Computed values

formula	space group	case	method	remark	result	expt.
CaCu2Ge	P63/mmc	-	LDA	-	density of states within about 0.2 eV of the Fermi energy 0.382 states/eV per atom	-
Ti2HfMoC4	C2/m	(010) surface plane, 7.7 Å film	HSE06	-	E_vac − E_F 3.7 eV	-
Y7RuO12	P-1	far pair	r2SCAN	-	theoretical widest gap in the density of states around E_F 0.802 eV; theoretical gap between the highest occupied and lowest unoccupied levels 0.802 eV	-
CmPt2	Fd-3m	neutral Pt vacancy, 24-atom cell	r2SCAN	-	density of states within about 0.4 eV of the Fermi energy 0.509 states/eV per atom; DOS spin polarization near E_F 6.33 %; net spin magnetization integrated over the cell 56.62 μ_B; largest local magnetic moment (spin contribution) 6.607 μ_B	-
ordered Co3Al2.5Ga1.5	Pm	-	r2SCAN+rVV10	doubtful: it includes the strain energy of another functional's geometry	formation energy per atom -0.3 eV per atom	-
Sc4ZrRu5	P4/mmm	(110) surface, 4.5 Å film	r2SCAN+SOC	doubtful: it includes the strain energy of another functional's geometry	surface energy γ 2.1 J m-2	-
PtAg5	P4/mmm	(110) surface plane, 4.0 Å film	r2SCAN	-	E_vac − E_F 4.6 eV	-
Ca3V2O8	C2/m	Mg substituting for V, 1 in 8	DD-r2SCANH	-	theoretical widest gap in the density of states around E_F 3.922 eV; theoretical gap between the highest occupied and lowest unoccupied levels 3.922 eV; net spin magnetization integrated over the cell 3 μ_B; largest local magnetic moment (spin contribution) 0.832 μ_B	undoped Ca3V2O8 (R3c): optical gap = 3.5 eV (fundamental absorption boundary, optical absorption)
SrAu4CuGa2	R-3m	(10-10) surface plane, 3.8 Å film	r2SCAN	-	density of states within about 0.2 eV of the Fermi energy 0.292 states/eV per atom	-
CaZnAl	Imm2	(100) surface plane, 4.5 Å film	PBEsol	-	theoretical band gap 0.0 eV	-
ordered SrHf0.5Zr0.5O3	P4/m	-	PBEsol	-	ρ 6.588 g/cm³; cell length a 5.731 Å; length of lattice vector c 4.151 Å; average bond length from Zr to its 6 closest atoms 2.082 Å; average bond length from Hf to its 6 closest atoms 2.068 Å	-
V2Pd	P4/nmm	neutral nitrogen at an interstitial site (N_i), 24-atom cell	PBEsol	-	density of states within about 0.4 eV of the Fermi energy 0.846 states/eV per atom	-
BaGaAlSeS3	Aem2	-	PBEsol	-	transverse acoustic velocity v_T in polycrystalline form 2.195 km s⁻¹; Debye characteristic temperature from elastic data 246.4 K	-
InGa5P4As2	Pm	-	HSE06	-	theoretical widest gap in the density of states around E_F 1.703 eV; theoretical gap between the highest occupied and lowest unoccupied levels 1.703 eV	-
BaCaHgBi2	Cmc21	-	r2SCAN	-	modulus of rigidity (Hill average) 19.12 GPa; polycrystalline Young's modulus (Hill) 47.98 GPa; ν_H 0.255; isotropic aggregate V_P 2.772 km s⁻¹; transverse acoustic velocity v_T in polycrystalline form 1.590 km s⁻¹; Debye characteristic temperature from elastic data 160.8 K	-
ordered Ba1.5Sr0.5SnTe3	P1	-	r2SCAN	doubtful: the cells may differ in a second way, such as a distortion that only some of them made, so their differences needn't come from the stated change	mean atomic volume 41 A^3/atom	-